First-principles data

compound  symmetry  experimental value  theory  shear modulus of elasticity [GPa]  elastic modulus [GPa]
Al$_5$As$_3$S$_3$  Pmm2, no. 25  -  r2SCAN  30  75
Pt$_5$Zn$_2$Sn  I4/mmm, no. 139  -  r2SCAN  52  143
ordered Hf$_{0.75}$Ti$_{0.25}$N  R-3m, no. 166  -  PBEsol  176  437
CaSO$_4$  P6$_2$22, no. 180  CaSO4 (anhydrite): shear modulus 29.3 GPa (single crystal, 298 K, isotropic aggregate value); CaSO4 (anhydrite, Cmcm): Young's modulus 87 GPa  r2SCAN+rVV10  39  99